When the initially bare (-111) surface of monoclinic ZrO2 with sulfur replacing 0.8 oxygen atoms per square nanometer (1.33 nm² slab cell) is calculated with HSE06//r2SCAN+rVV10, the ΔV_vac relative to the unmodified surface, referenced to the bulk-like potential in the slab interior is 0.28 eV.
We ran r2SCAN+rVV10 on rescaled rev-vdW-DF2 geometries on As in place of one Sc atom 4.9 Å below the Al/Sc-terminated Al3Sc(111) surface (As relaxes off the site) (remark: the same calculation in rev-vdW-DF2 missed its lab check on pure metals) and found that its ΔE for host + AsH3(g) → host with As in place of one Sc + 3/2 H2(g) + Sc(s) is 2.68 eV.
When the aqueous cleavage of the Ge-H bond of GeH(GeH3)2-H (a cluster model of germanium) by two HF (explicit solvation by 3 extra waters, 1 molar etchant in preassociated form, direct channel, not via an adduct) is calculated with PBE0-D3(BJ)/SMD//B3LYP-D4 (remark: this method missed its lab check; ωB97M-V's barriers for Ge and SiGe are far above those from measured etch rates), the largest free energy barrier at 25 °C measured from the reactants or any preceding minimum is 137.7 kJ/mol and the base-10 logarithm of the per-bond Eyring rate in s⁻¹ at 25 °C and a pre-associated etchant concentration of 1 mol L⁻¹ is -11.3.
When Cu2Cd Laves phase (space group P63/mmc) (r²SCAN geometry) is calculated with HSE06 + Boltzmann transport with a constant mean free path (remark: the same calculation in r2SCAN missed its lab check), the Hall carrier concentration nH at 295 K (from the magnitude of the mean RH) is 18.1 ×10²² cm⁻³ and the μH/λ at 295 K (mean free path λ in nm) is 0.370 cm²/(V s).
When the reaction Ga(acac)* + 2 F* → Ga vacancy + GaF2(acac)(g) at a top Ga atom (originally bonded to 5 F) on amorphous GaF3 (1.39 nm² slab cell) is calculated with ωB97M-V//r2SCAN+rVV10 (remark: not checked against measurements; one site of one small amorphous model), the E_des of the etch product is 2.91 eV.
We ran DFT (PBEsol) on Pd3Be (space group Cmcm) (at the r2SCAN equilibrium geometry, lattice constants ordered a < c < b) and found that its (ρ₀λ)_a, constant mean free path is 9.26 ×10⁻¹⁶ Ω m², its resistivity–mean free path product for transport along b, constant-λ approximation is 12.9 ×10⁻¹⁶ Ω m², its (ρ₀λ)_c, constant mean free path is 15.4 ×10⁻¹⁶ Ω m² and its ρ×λ figure of merit (constant mean free path, from the isotropic average of the conductivity tensor) is 12.0 ×10⁻¹⁶ Ω m².
We ran ωB97X-D3(BJ) on the gas-phase reaction TiCl4 + Si(CH3)(OSiH3)3 → Ti(CH3)Cl3 + SiCl(OSiH3)3 (second reactant: a molecular model of a methyl; surface modeled: a low-k organosilicate) and found that its d(Ti–C) of the new bond in the first product is 2.01 Å, its Mayer bond order (MBO) of the newly formed Ti–C bond in the first product is 1.20, its Hirshfeld stockholder charge on the first product's titanium atom is 0.45 e, its d(Si–Cl) of the new bond in the second product is 2.06 Å, its Mayer bond index for the Si-Cl bond formed in the second product is 1.12 and its partial atomic charge (Hirshfeld) of the reaction-center Si in product 2 is 0.57 e.
When an isolated pair of neutral Ca and Mn atoms (lowest electronic state found, spin-unrestricted) is calculated with scalar-relativistic r2SCAN, the net number of unpaired spins at a separation of 1.1 Å is 1, the net number of unpaired spins at a separation of 1.2 Å is 1, the net number of unpaired spins at a separation of 1.3 Å is 1, the net number of unpaired spins at a separation of 1.4 Å is 1, the net number of unpaired spins at a separation of 1.5 Å is 3 and the net number of unpaired spins at a separation of 1.6 Å is 3.
We ran PBE0-D3(BJ)//ωB97X-D3(BJ) on the gas-phase dissociative ionization e⁻ + FeI(CO)3 → Fe(CO)3⁺ + I + 2 e⁻ (remark: not checked against measurements; a ground state's spin is unsure) and found that its reaction threshold energy from thermochemistry at 0 K is 9.55 eV.
We ran rev-vdW-DF2 on a single N_Al defect in the first atomic layer of RhAl(110) (Al/Rh termination) (N moves off-site on relaxation) (remark: this method missed its lab check on pure metals; metastable, as the impurity lies lower away from the site) and found that its ΔE for host + NH3(g) → host with N in place of one Al + 3/2 H2(g) + Al(s) is 4.47 eV and its segregation energy ΔE_seg referenced to a like site 4.3 Å beneath the surface (negative values favour this site) is -1.21 eV.
We ran scalar-relativistic r2SCAN on the krypton–tungsten neutral-atom pair in isolation (lowest unrestricted SCF solution located) and found that its expectation value of the S² operator with the atoms 2.4 Å apart is 12.01, its expectation value of the S² operator with the atoms 2.6 Å apart is 12.01, its expectation value of the S² operator with the atoms 2.8 Å apart is 12.01, its expectation value of the S² operator with the atoms 3 Å apart is 12.01 and its expectation value of the S² operator with the atoms 3.25 Å apart is 12.01.
When a fluorine dopant on a phosphorus site in zinc-blende GaP (space group F-43m) (defect charge +2, F relaxes away from the ideal site) is calculated with r2SCAN meta-GGA, the F displacement from the ideal lattice site is 0.67 Å.